With r2SCAN meta-GGA, we obtain for Ba1 P4 Rh2 [No. 139] a bare intraband plasma frequency ħω_p of 4.21 eV, a lowest principal unscreened plasma frequency of 3.45 eV, an energy of the lowest plasmon mode of 14.48 eV, a solar absorptance of an opaque sample of 49 %, a light transmittance τv of a 10 nm layer of 38 % and a hyperbolic window width of 0.00 eV.
With r2SCAN meta-GGA, we obtain for As2 Ba1 Ca1 Cu2 [No. 164] a mean Bader effective charge QB of Ba of 1.29 e, a mean Bader effective charge QB of Ca of 1.44 e, a mean Bader effective charge QB of Cu of -0.10 e and a mean Bader effective charge QB of As of -1.26 e.
With r²SCAN+rVV10 shifted to the HSE06 gap, we obtain for Ac1 Fr1 S2 [No. 166] a direct absorption onset at α = 1 μm⁻¹ of 3.62 eV, a calculated blueshift of the absorption onset from the bandgap of 0.11 eV, a direct absorption onset at α = 10 μm⁻¹ of 3.96 eV, an optical absorption coefficient for vertical transitions at a wavelength of 589 nm of 0.00 per μm and a photovoltaic efficiency limit of a 0.5 μm film from direct optical transitions of 0.8 %.
Calculations on Al2 As4 Eu3 [No. 15] with r²SCAN+rVV10 yield a shortest Al–As bond length of 2.45 Å and a shortest Eu–As bond length of 2.98 Å.
Calculations on Ni3 Se4 Ta1 [No. 215] with r2SCAN meta-GGA yield a μ0M of 0.21 T and a P(EF) of -98 %.
Calculations on C6H3B3F9K3 [P-1] with r²SCAN+rVV10 yield an elastic modulus c45 of -0.8 GPa, an elastic modulus c46 of -4.0 GPa and an elastic modulus c56 of 2.9 GPa.
With r2SCAN meta-GGA, we obtain for Ca1 Ir2 Sc1 Ti1 [No. 119] (remark: metallic, and in good metals electrons carry most of the heat) a bulk-to-shear modulus ratio of 3.27, a longitudinal acoustic velocity of 4.45 km s⁻¹, a shear sound velocity of 2.07 km s⁻¹, an average acoustic velocity of 2.33 km s⁻¹, a Debye temperature TD of 255 K and an amorphous limit of the lattice thermal conductivity of 0.64 W/(m K).
With r²SCAN+rVV10, we obtain for Ca1 Se3 Sr2 [No. 71] a shortest Ca–Se bond length of 3.00 Å and a shortest Sr–Se bond length of 3.07 Å.